Calculated properties

Br5 I1 Li2 Te1 [#8], +2% [100] uniaxial strain, lateral dimensions fixed by r²SCAN+D4 => theoretical band gap 2.37 eV
Ag2Zn2AlGaS6 [P1] by DFT-r2SCAN => hole mass (harmonic mean over directions) 1.190 m_e
ordered Hg0.2Cd0.8Se0.2Te0.8 [#160] by DFT-r2SCAN => mean electron mass 0.05 electron masses
FeB-type HfSi [#62], +0.5% (100) biaxial strain by DFT-r2SCAN (remark: without LO-TO splitting) => top optical phonon 403 cm⁻¹